triclinic Ag2 As4 H1 O14 Rb3 [P-1, No. 2] | r²SCAN | magnetic moment: 0.00 μB per atom
InAl4Te7 [Pmn21] | r2SCAN+rVV10 | magnetic moment: 0.00 μB per atom
triclinic La1 Rb1 S4 V1 [P-1, No. 2] | r2SCAN+rVV10 | magnetic moment: 0.14 μB per atom
La3B4 [Immm] | r²SCAN | magnetic moment: 0.00 μB per atom
orthorhombic Al5 Ir6 Mn1 [Cmmm, No. 65] | r²SCAN | magnetic moment: 0.38 μB per atom
cubic At6 Cs2 Gd1 Na1 [Fm-3m, No. 225] | r2SCAN+rVV10 | magnetic moment: 0.70 μB per atom
monoclinic C1 Mn1 Na2 O7 Si1 [P2_1/m, No. 11] | r2SCAN+U | magnetic moment: 0.00 μB per atom
tetragonal Al5 Co2 Zr3 [P4/mbm, No. 127] | r²SCAN | magnetic moment: 0.00 μB per atom
Cu2MnGaS4 [I-42m] | r²SCAN | magnetic moment: 0.50 μB per atom
orthorhombic Co14 Ge1 Ni1 [Amm2, No. 38] | r²SCAN | magnetic moment: 1.55 μB per atom
monoclinic Br2 F16 Sb3 [C2/c, No. 15] | r2SCAN+rVV10 | magnetic moment: 0.05 μB per atom
cubic Ba2 Ni1 O6 Te1 [Fm-3m, No. 225] | r2SCAN+U | magnetic moment: 0.00 μB per atom